First-principles data

We ran SevenNet-0 (machine-learned potential) on Ba2ZrGeO6 (No. 123) and found that its V/N is 14 Å3/atom. We ran GGA-PBEsol on BaCaMg4P4 (No. 67) and found that its V/N is 22 Å3/atom. We ran HSE on Cd4STe3 (No. 215) and found that its calculated direct band gap is 1.410 eV and its hole effective mass mh* harmonically averaged over directions is 0.246 m_e. When RhNiP (No. 129) is calculated with LDA, the K0 is 273 GPa. When Te (Pm-3m) is calculated with PET-MAD-S 1.6 (machine-learned potential), the K0 is 48 GPa. When Te (hexagonal, P3121) is measured, the bulk modulus is 23.02 GPa. When PbSnTeSe (No. 25) (under uniaxial strain of -1% in the [100] direction) is calculated with CAM-B3LYP (remark: doubtful), the calculated direct band gap is 2.816 eV. We ran GGA-PBEsol on LaSO (Cmce) (+3.6% shear strain between [100] and [001]) and found that its strain-induced change in total energy is 2.531 meV per atom and its shear stress σs is 1.189 GPa. When ZrNb2MoSi4 (No. 166) is calculated with PET-OMAD-S (machine-learned potential), the K0 is 146 GPa. We ran r²SCAN on ZnPbTi4N2 (P-6m2) (+0.8% biaxial strain in the (0001) plane) and found that its strain perpendicular to the (0001) plane is -0.599 %. We ran PET-MAD-S 1.6 (machine-learned potential) on Fr4MgP2 (R-3m) and found that its Hill-averaged shear modulus GH is 4.95 GPa, its Hill-averaged Young's modulus is 13.40 GPa, its C11 is 23.11 GPa, its C12 is 13.59 GPa, its C13 is 8.14 GPa and its C33 is 30.50 GPa. When BaSrGa4O8 (No. 1) (lattice parameters set to BaSrAl4O8 values) is calculated with GGA-PBEsol, the electron effective mass is 0.35 m_e. We ran GGA-PBEsol on Ba2MnZn2As2O2 (No. 139) (AFM, alternating (101) planes) and found that its density is 6.404 g/cm^3 and its average nearest-neighbour interatomic distance is 2.435 Å.